Calculated properties

| formula | system | theory | remark | reaction energy per H2O taken up by the bare film (negative if exothermic) [eV] |
|---|---|---|---|---|
| isolated slab with 8 metal-atom layers built from bulk ferroelectric Pca21 HfO2 in the (101) orientation | polar axis [001], H2O-covered surfaces (1 H2O/36 Å² each) | r²SCAN+rVV10 | this method missed its lab check; includes the effect of the field from its faces' net charge; it may have no barrier to the lower form; only metastable | -2.561 |
| isolated slab with 5 metal-atom layers built from bulk ferroelectric Pca21 ZrO2 in the (111) orientation | polar axis [001], H2O-covered surfaces (2 H2O/46 Å² each) | one-shot HSE06 on r²SCAN+rVV10 orbitals and geometries | the same calculation in r2SCAN+rVV10 missed its lab check; includes the effect of the field from its faces' net charge; it may have no barrier to the lower form; only metastable | -1.190 |